Calculated properties

formula & space group & theory & ΔE relative to R$\bar{3}$m [meV atom⁻¹] \\
\hline
CdMgO$_{2}$ & R3m & r2SCAN meta-GGA & 94.69 \\